## AuO in P21/c
r2SCAN meta-GGA results
elastic shear modulus: 28.2 GPa
Young's modulus: 76.5 GPa
Poisson ratio: 0.36
theoretical density: 12 g/cm³
bulk modulus B: 78.2 GPa
A^U: 2.8